We ran r2SCAN on HSE06 geometries on vanadium (V, which isn't a vacancy) on Zr's site in monoclinic ZrO2 [P21/c] (charge -1, spin 1, about C1 symmetry, nucleus: O with 1 V at 2.02 Å and 2 Zr at 2.03 to 2.13 Å, 2.02 Å from the atom with the most spin) and found that its quadrupole coupling eQVzz/h of ¹⁷O is -1.18 MHz and its net spin on the atom (in its Voronoi cell) is 0.012 electrons.
When an adatom of fluorine on the NiSi(010) surface terminated by a mixed nickel–silicon layer (lattice setting b < a < c, 1.7 × 10¹⁴ F atoms/cm², preferred site) is calculated with r2SCAN+rVV10 on rescaled rev-vdW-DF2 geometries (remark: the same calculation in rev-vdW-DF2 missed its lab check on pure metals), the adsorption energy (F taken from gaseous HF minus ½ H2, negative if exothermic) is -1.74 eV.
We ran HSE06-D3//r2SCAN+rVV10 on O$_{2}$/fluorinated rutile-GeO$_{2}$(110) (F_t 5.6 nm⁻², F_br 5.6 nm⁻²) (undissociated, 0.93 molecules/nm²) (remark: not checked against measurements; depends on the slab's thickness) and found that its adsorption energy (negative if bound) is -0.10 eV.
We ran HSE06 on an interstitial O atom close to the interface between SiO$_{2}$ and 4H-SiC(11$\bar{2}$0) (host a-SiO$_{2}$, depth from interface 1: 0.0 Å, bonded neighbors: 3 Si at q = +2, 2 Si at q = -2) (remark: one site in one model; the defect moves or rebonds away from this site; its depth differs with its charge; this method missed its lab check) and found that its isotropic C-13 hyperfine coupling of the atom with the most spin (charge state +1) is 65.2 MHz.
We ran HSE06 on r2SCAN geometries on the recoil ejection of WO from the surface of clean (001) surface of monoclinic WO$_{3}$ (whole WO group kicked along the outward surface normal, 5 W–O bonds to the surface, group's W atom 1.65 Å below the topmost atom, 1.08 nm² cell, 0 K) (remark: not checked against measurements) and found that its frozen-atom removal energy (to take neutral WO far away with every atom frozen) is 19.46 eV.
We ran optB88-vdW//rev-vdW-DF2 on HI on the Al/Rh-terminated (110) surface of RhAl at an initial I coverage of 4.9 atoms nm⁻² (periodic surface cell of 1.01 square nanometres) (remark: the same calculation in rev-vdW-DF2 missed its lab check on clean surfaces; an adsorbed state may be short-lived; it binds differently on the clean surface) and found that its change in adsorption energy from the clean surface (positive if weaker) is 0.27 eV.
When oxygen vacancy in amorphous In–Ti–O (In:Ti = 5:1) (averaged over sites) is calculated with r2SCAN (remark: a learned potential made the glass; not checked against measurements; the RPA puts such levels lower in energy; single trapped electrons weren't searched, and may be lower in hybrids; leaves out sites that trap nothing, so probably too deep for the whole film; some of its traps are shallow in r2SCAN, and may ionise in a larger cell), the transition level below conduction band (+2/0) is -0.57 eV, the transition level below conduction band (+2/0, after any downhill hop at each charge) is -0.67 eV and the transition level below conduction band (+2/0, with both charges kept at one site) is -0.12 eV.
When a C$_\text{i}$ center in wurtzite beryllium oxide [No. 186] is calculated with DD-RSH-CAM, the distance from the C atom to its nearest neighbour, O (charge +4) is 1.25 Å, the distance from the C atom to its nearest neighbour, O (charge +2) is 1.24 Å, the distance from the C atom to its nearest neighbour, O (charge +1) is 1.18 Å, the distance from the C atom to its nearest neighbour, O (charge -1) is 1.34 Å and the distance from the C atom to its nearest neighbour, O (charge -2) is 1.40 Å.
We ran r2SCAN on an O atom (bonded to 1 Ga and 2 Zn; 3.13 Å from the defect) at interstitial H (charge -1; as H on metal; nearest metals Ga at 1.6 Å, Zn at 2.2 Å, Ga at 2.5 Å, Zn at 2.9 Å and Zn at 3.0 Å) in amorphous Ga-Zn oxide (Ga:Zn = 1:1) (remark: such values missed their lab check; a learned potential made the glass; usually not the lowest form at this charge) and found that its quadrupole coupling C_Q of ¹⁷O is 4.69 MHz and its field-gradient asymmetry η is 0.06.
We ran r2SCAN+rVV10 on the H$_{2}$/β-Si$_{3}$N$_{4}$(0001) adsorption system, bare surface (coverage 0.67 per nm², reacted: split into H (on N) and H (on Si), 1 H-H bond opened) (remark: the surface is metastable, as it has a lower form) and found that its nonlocal dispersion term of the adsorption energy is -0.05 eV.
When the reaction Rh(CH2CHCH2)(CO)2* → Rh(CO)2* + CH2CHCH2* on Rh(211) precovered with 7.5 CO per nm² (1.07 nm² cell) is calculated with RPBE//rev-vdW-DF2 (remark: the layer rearranges into a higher form than its reference, and a lower one may exist; the reactant is unbound in this method, so this means little), the activation barrier from the adsorbed reactant is 0.71 eV.
We ran rev-vdW-DF2//r2SCAN+rVV10 on the reaction SiH2* → SiH* + H* (decomposition of an adsorbed fragment; the group's H moves to a surface Ge atom that is bonded to its site) bridging neighbouring atoms of two dimers in one row (Ge and Sn) on Ge(001) 2×1 surface without co-adsorbates (2.56 nm² simulation cell) (remark: r2SCAN+rVV10 missed its lab check on barriers; the surface rearranged as it relaxed) and found that its activation barrier (largest rise from a minimum to a saddle) is 0.83 eV.
When a Si$_\text{Al}$ center in theta-aluminum oxide (charge 0, spin 1/2, on the Al site with 4 O at a mean 1.77 Å, about C1 symmetry, nucleus: Al with 4 O at 1.77 to 1.83 Å, 2.56 Å from the atom with the most spin) is calculated with HSE06 (remark: this charge is never the stable one), the quadrupole coupling eQVzz/h of ²⁷Al is 5.90 MHz, the field-gradient asymmetry η is 0.64, the net spin on the atom (in its Voronoi cell) is 0.167 electrons, the net s spin on the atom (in its PAW sphere) is 0.016 electrons, the net p spin on the atom (in its PAW sphere) is 0.030 electrons and the net d spin on the atom (in its PAW sphere) is 0.018 electrons.
We ran r2SCAN with half a core hole on an O atom (of a hydroxyl; neighbours Zn at 2.04 Å (which has 4 O), Zn at 2.13 Å (4 O), Zn at 2.17 Å (5 O); H at 0.975 Å; 0.97 Å from the defect) at interstitial H (charge +1; as a hydroxyl; nearest metals Zn at 2.4 Å, Zn at 2.4 Å, Zn at 2.5 Å, Zn at 2.8 Å and Zn at 2.8 Å) in amorphous ternary oxide containing indium and zinc in a mole ratio of 1 to 5 (1 eV line broadening, absolute energy scale set by the measured peak of ZnO) (remark: not checked against measurements; a learned potential made the glass) and found that its peak cross-section of the O K-edge absorption (1st of 2 peaks) is 1.21 Mb and its peak cross-section of the O K-edge absorption (2nd of 2 peaks) is 1.33 Mb.
When heavily Be-doped InAlP$_{2}$ (P-4m2) with 6.25% substitution on the In sublattice (6.8×10²⁰ cm⁻³) (chemically ordered alloy, periodic neutral impurities, r2SCAN lattice of the undoped host, spin-orbit coupling neglected) is calculated with HSE06 on r2SCAN geometries (remark: not checked against measurements), the band velocity relative to the undoped band's (corrected for the array's band folding, at the Fermi surface) is 1.02, the spectral weight kept by the unfolded band (at the Fermi surface) is 97 %, the share of the band on Be (at the Fermi surface) is 0.7 % and the share of the band on the replaced atom before doping (at the Fermi surface) is 1.1 %.
When an ordered monolayer of the amine C12H27N (R-NH2 → RNH2*, R = dodecyl) on bare (100)-oriented ZrN surface (coverage 4.77 molecules nm⁻², 1 per surface cell) is calculated with BEEF-vdW on rev-vdW-DF2 geometries (remark: this kind of calculation missed its lab check; such changes were mostly too negative; its size may be too small, as electrons can leak through the layer), the change in work function on coating is -0.74 eV.
When RuCp2 adsorbed on GaAs(100)-(2×2), ending in As dimers with one H each (undissociated, 0.78 molecules/nm²) is calculated with r2SCAN+rVV10, the deformation energy of the surface is 0.00 eV, the deformation energy of the adsorbate is 0.01 eV, the interaction energy of the deformed adsorbate and surface is -0.65 eV and the nonlocal dispersion term of the adsorption energy is -0.48 eV.
When the surface step HCl_ads → Cl_ads + H_ads on D0_23-ZrAl$_{3}$(110) (Al-terminated) is calculated with r2SCAN+rVV10//rev-vdW-DF2 (remark: not checked against measurements), the reaction energy (each species adsorbed separately) is -1.98 eV.
When an O atom (bonded to 3 Ga; 3.70 Å from the defect) at interstitial H (charge +1; as a hydroxyl; nearest metals Ga at 2.4 Å, Ga at 2.4 Å, Ga at 2.6 Å, Zn at 2.7 Å and Zn at 3.1 Å) in amorphous Ga-Zn oxide (Ga:Zn = 5:1) is calculated with r2SCAN (remark: such values missed their lab check; a learned potential made the glass; the sign means little, as η is near 1), the quadrupole coupling C_Q of ¹⁷O is 3.53 MHz and the field-gradient asymmetry η is 0.93.
When oxygen vacancy in amorphous In–Ga–O (In:Ga = 2:1) (averaged over sites) is calculated with DD-PBE0 (remark: a learned potential made the glass; not checked against measurements; some of its traps are shallow in r2SCAN, and may ionise in a larger cell; leaves out sites that trap nothing; at some sites another trap is over 1 eV lower), the transition level below conduction band (+2/0) is -0.16 eV.
When cleavage along a (100) plane doped with Sc at Ti sites in titanium nitride (TiN) [No. 225] (Sc coverage 2.79 nm⁻², i.e. 1 per 4 surface primitive cells, neutral supercell, 2.12 Å interplanar spacing at the cut, both fracture faces terminated by Ti and N) is calculated with PBEsol on rescaled r2SCAN geometries (remark: not checked against measurements), the change in the rigid work of separation per Sc atom (from the pure crystal's) is -0.41 eV, the peak traction (in rigid separation, estimated at r2SCAN's peak opening) is 31.5 GPa and the relative change in the peak traction (from the pure crystal's, estimated at r2SCAN's peak opening) is -6.0 %.
When a Ge dangling bond (backed by three Ge) near the interface of GeO2 on Ge(111) (0.9 Å into the Ge from interface 2, total charge 0, reaction: Ge• + H2 → Ge-H + H) is calculated with HSE06 (remark: one path at one site in one model; the released atom ends up bonded, not free; not checked against measurements), the energy of the initial state relative to the neutral dangling bond alone and H2 in the gas is 0.14 eV, the energy of the transition state relative to the neutral dangling bond alone and H2 in the gas is 1.56 eV and the energy of the final state relative to the neutral dangling bond alone and H2 in the gas is 0.77 eV.
When a NiAl/ZrO$_{2}$/NiAl capacitor (polar Pca2_1 (001) film, (110) electrodes, short-circuited) (8 cation layers, mismatch taken up by straining the CsCl-type NiAl, abrupt interfaces, no domain walls, P = 0 taken at cubic fluorite) is calculated with PBEsol with a finer k-mesh on r2SCAN+rVV10 geometries (remark: the same calculation in HSE06 missed its lab check; the electrode is strained by up to 7.8%; an electrode reconstructed), the electron barrier (interface that the polarization points toward) is 0.97 eV.
We ran rev-vdW-DF2 on Ru(CH2CHCHCH2)(PhEt) adsorbed on Ru(0001) precovered with 3.8 NH per nm² (1.59 nm² cell, PhEt: ethylbenzene) (remark: a bond is so stretched that an adsorbate may be little more than its pieces) and found that its net Bader charge on the adsorbate is -0.51 e and its work function change on adsorption is -0.65 eV.